DFT results

formula, symmetry, system, functional, result
CdSe, -, "(110) film, about 8 Å thick", LDA, density of states within about 0.2 eV of the Fermi level 0.093 states/eV per atom
Co₂NiSi₆, "Immm, No. 71", "(100) surface, film 7.6 angstroms in thickness", PBE, density of states within about 0.2 eV of the Fermi level 0.538 states/eV per atom
SnC, Pnnm, "(001) surface, 7.1 Å film", PBEsol, density of states within about 0.2 eV of the Fermi level 0.275 states/eV per atom
Al₂CuS₄, "R3m, No. 160", "2D form, 2-layer slab", PBE+D3(BJ), density of states within about 0.2 eV of the Fermi level 0.303 states/eV per atom
β-NiS, -, "(112̄0) surface, film 18.8 angstroms in thickness", PBEsol, density of states within about 0.2 eV of the Fermi level 0.439 states/eV per atom
MoSeTe, "P2₁/m, No. 11", "2D form, 2-layer slab", PBE, density of states within about 0.2 eV of the Fermi level 0.335 states/eV per atom
Co₉Cu, "Amm2, No. 38", "(010) surface, film 18.8 angstroms in thickness", LDA, density of states within about 0.2 eV of the Fermi level 0.930 states/eV per atom; spin polarisation near the Fermi level -66.87 %; largest spin moment on one atom 1.843 μB
TiTaRu4Al2, R-3m, "(11-20) surface, 6.4 Å film", r2SCAN, density of states within about 0.2 eV of the Fermi level 0.584 states/eV per atom